DFT results

r2SCAN+rVV10 predicts that a 5-atom Fe cluster on bare TiC(100) (lowest flat-lying form) (remark: its magnetic state differs between methods) has a smallest Fe-Fe separation within the cluster of 2.30 Å, a shortest adsorbate–C(surface) distance of 1.87 Å, a cluster charge by Bader (QTAIM) partitioning of 0.91 e, a net Hirshfeld spin moment of the cluster of 15.5 Bohr magnetons and a cluster adhesion energy referenced to the unrelaxed gas-phase cluster in its supported shape (positive means bound) of 10.77 eV.
r2SCAN+rVV10 predicts that Fe_5/β-Si3N4(0001) (bare surface) (most favorable lying-down configuration) (remark: the surface is metastable, as it has a lower form) has a smallest Fe-Fe separation within the cluster of 2.36 Å, a shortest adsorbate–N(surface) distance of 1.90 Å, a cluster charge by Bader (QTAIM) partitioning of 2.55 e, a net Hirshfeld spin moment of the cluster of 15.7 Bohr magnetons and a cluster adhesion energy referenced to the unrelaxed gas-phase cluster in its supported shape (positive means bound) of 14.70 eV.
r2SCAN+rVV10 predicts that 4-atom Fe nanocluster on ML h-BN (most favorable stacked or standing-up configuration) has a smallest Fe-Fe separation within the cluster of 2.28 Å, a shortest adsorbate–N(surface) distance of 2.41 Å, a cluster charge by Bader (QTAIM) partitioning of 0.12 e, a net Hirshfeld spin moment of the cluster of 13.8 Bohr magnetons and a cluster adhesion energy referenced to the unrelaxed gas-phase cluster in its supported shape (positive means bound) of 0.85 eV.
r2SCAN+rVV10 gives Fe_4/GaAs(110) (clean surface) (most favorable stacked or standing-up configuration) (remark: an atom lies within the surface) a smallest Fe-Fe separation within the cluster of 2.35 Å, a shortest adsorbate–Ga(surface) distance of 2.40 Å, a cluster charge by Bader (QTAIM) partitioning of 1.26 e, a net Hirshfeld spin moment of the cluster of 11.7 Bohr magnetons and a cluster adhesion energy referenced to the unrelaxed gas-phase cluster in its supported shape (positive means bound) of 5.99 eV.
r2SCAN+rVV10 predicts that a 3-atom Fe cluster on CH3-terminated Si(111), with one CH3 per top-layer Si atom (most favorable lying-down configuration) (remark: an atom lies within the surface; the lowest form lies wholly beneath the top layer; the flat form isn't level) has a smallest Fe-Fe separation within the cluster of 2.58 Å, a shortest adsorbate–Si(surface) distance of 2.31 Å, a net Hirshfeld spin moment of the cluster of 1.9 Bohr magnetons and a cluster adhesion energy referenced to the unrelaxed gas-phase cluster in its supported shape (positive means bound) of 7.15 eV.
r2SCAN+rVV10 gives Fe4/Pt(111) (most favorable stacked or standing-up configuration) a smallest Fe-Fe separation within the cluster of 2.34 Å, a shortest adsorbate–Pt(surface) distance of 2.49 Å, a cluster charge by Bader (QTAIM) partitioning of 1.77 e, a net Hirshfeld spin moment of the cluster of 13.1 Bohr magnetons and a cluster adhesion energy referenced to the unrelaxed gas-phase cluster in its supported shape (positive means bound) of 10.07 eV.
r2SCAN+rVV10 predicts that Fe_6/1T-HfS2 (monolayer) (most favorable lying-down configuration) (remark: its magnetic state differs between methods; the flat form isn't level) has a smallest Fe-Fe separation within the cluster of 2.37 Å, a shortest adsorbate–S(surface) distance of 2.19 Å, a cluster charge by Bader (QTAIM) partitioning of 2.04 e, a net Hirshfeld spin moment of the cluster of 15.6 Bohr magnetons and a cluster adhesion energy referenced to the unrelaxed gas-phase cluster in its supported shape (positive means bound) of 8.57 eV.
r2SCAN+rVV10 predicts that Fe6/Ag(111) (most favorable lying-down configuration) has a smallest Fe-Fe separation within the cluster of 2.26 Å, a shortest adsorbate–Ag(surface) distance of 2.57 Å, a cluster charge by Bader (QTAIM) partitioning of 1.10 e, a net Hirshfeld spin moment of the cluster of 19.5 Bohr magnetons and a cluster adhesion energy referenced to the unrelaxed gas-phase cluster in its supported shape (positive means bound) of 8.31 eV.